DFT results

Within DFT (PBEsol), a neutral missing germanium atom (next to 2 Ge, 2 Si, 7 Ti and 1 W) in WTi₇Si₅Ge₃ [Pm, No. 6] (32 atoms/cell) is found to have an average DOS within approximately ±0.4 eV of the Fermi level of 0.727 states/eV per atom.
Al substituting for Sn in Ba2ZnSn [P21/m] (1 in 8) was studied in r2SCAN meta-GGA, where its unit-cell edge length a equals 7.069 angstrom, its length of lattice vector b equals 4.838 angstrom, its c lattice constant equals 9.460 angstrom, its mean distance between the dopant and its 2 nearest neighbours equals 2.759 angstrom and its relative change in volume per atom equals -0.340 %.